amorphous Si0.95Al0.05O1.05N0.62 / r²SCAN+rVV10 (remark: a learned potential made the glass) / density: 2.523 g/cm³ / Young's modulus: 117 GPa / mean coordination of the cations: 3.96 / mean bond length: 1.680 Å / formation energy: -2.14 eV/atom